First-principles data

According to r²SCAN, KCd$_{2}$InSe$_{2}$S$_{2}$ (Fmm2, No. 42) has a static dielectric constant of 9.
At the r²SCAN level, IrPt$_{2}$Ag (Pmmm, No. 47) shows a volume per atom of 15 A^3/atom.
At the r²SCAN level, NbNiGe (P6$_{3}$mc, No. 186) shows a crystallographic density D$_{x}$ of 8.586 g/cc, an average nearest-neighbor distance of 2.470 Å, a lattice parameter a of 4.092 Å, a unit-cell parameter c of 5.982 Å and an average nearest-neighbor distance at the 14-coordinate Nb site of 2.836 Å.
At the r²SCAN level, CaCoPtO$_{6}$ (P312, No. 149) (constrained to the CaIrPtO$_{6}$ lattice) shows a minimum optical phonon frequency ω$_{min}$ at the Γ point (imaginary modes negative) of 138.7 cm-1.
According to GGA-PBEsol, InAl$_{4}$As$_{4}$Sb (I$\bar{4}$m2, No. 119) (constrained to the GaAl$_{4}$As$_{4}$Sb lattice) has a minimum optical phonon frequency ω$_{min}$ at the Γ point (imaginary modes negative) of 48.36 cm-1.
According to r²SCAN, HfNbTi$_{2}$N$_{4}$ (I4/mmm, No. 139) has a formation energy per atom of -1.7 eV/atom.
According to HISS, Cd$_{3}$ZnSTe$_{3}$ (Amm2, No. 38) has an orientationally averaged effective hole mass (harmonic average) of 0.262 m0.
According to HSE, Sc$_{3}$Ga$_{2}$N$_{5}$ (C2/m, No. 12) has a computed VBM–CBM gap of 2.2 eV.
According to optB88-vdW, Cs$_{2}$LiInF$_{6}$ (P$\bar{3}$m1, No. 164) has a K$_{0}$ of 32 GPa.
At the r2SCAN0+SOC level, Sn$_{4}$STe$_{3}$ (R$\bar{3}$m, No. 166) (+2% [11$\bar{2}$0] uniaxial strain, lateral dimensions fixed) (remark: doubtful: the cells may be in different spin or electronic states, so their differences needn't come from the stated change) shows a computed VBM–CBM gap of 0.5 eV.
At the HSE level, LiBaOH (P4/nmm, No. 129) shows a computed VBM–CBM gap of 3.3 eV.
At the SevenNet-0 (machine-learned potential) level, Ta7Ir (I4/mmm) shows a single-crystal elastic constant C44 of 24.15 GPa, a ν (Hill average) of 0.449, a longitudinal sound speed in the polycrystalline material of 3.779 km s⁻¹, a transverse sound velocity v$_{t}$ of the polycrystalline aggregate of 1.145 km s⁻¹ and an elastic-constant Debye temperature T$_{D}$ of 149.3 K.
At the r²SCAN level, Ag$_{2}$CuAl (Imm2, No. 44) shows a volume per atom of 15 A^3/atom.
According to LDA, ScInN$_{2}$ (R3m, No. 160) has a formation energy per atom of -1.3 eV/atom.
At the PET-MAD-S 1.6 (machine-learned potential) level, Ti$_{3}$IrPdIn$_{3}$ (P$\bar{6}$, No. 174) shows a volume per atom of 18 A^3/atom.
At the AFQMC level, CsKH$_{2}$ (R3m, No. 160) shows a cohesion energy of 1.811 eV/atom.